Calculated properties

r2SCAN+rVV10 predicts that the reaction MoOCl4 → MoOCl3* + Cl* on hydroxylated monoclinic ZrO2 (-111) surface with a bridging OH density of 4.5 nm⁻² (1.33 nm² supercell) has a Bader charge of the reacting Zr atom at the transition state of 2.67 e, a Bader charge of the reacting O atom at the transition state of -1.22 e, a Bader charge of the reacting Mo atom at the transition state of 2.49 e and a Bader charge of the reacting Cl atom at the transition state of -0.71 e.